Calculated properties

Pd in the Σ5 (001) twist grain boundary of FCC Rh, substituting on the most compressed Rh site, one solute atom per 0.72 nm² | DFT (r2SCAN) (remark: this method missed its lab check) | E$_{seg}$ relative to a substitutional site in bulk Rh (negative if bound): -0.02 eV